GGA-PBEsol predicts that Mg2Co2Ga [Immm] has a density of states within about 0.2 eV of the Fermi energy of 0.591 states/eV per atom, a spin polarization near the Fermi level of -11.87 % and a maximum local spin moment of 0.625 Bohr magnetons.
AK13 predicts that CuC2N3 [Pnma] (under biaxial strain of +2% in the (001) plane) has a calculated smallest valence-to-conduction band gap at the same k-point of 3.222 eV.
PBEsol+DMFT predicts that HfTiCoIn [P4mm] (uniaxial strain ∥ [110]: +2%) has a largest screened d-shell local moment in the paramagnetic phase of 0.404 Bohr magnetons, a largest instantaneous d-shell magnetic moment of 1.643 Bohr magnetons and a m*/m_band of 1.338.
HSE06 hybrid DFT gives Ga2Al2BAs5 [R3m] (uniaxial strain ∥ [0001]: -3.6%) an average lateral strain of 0.782 %.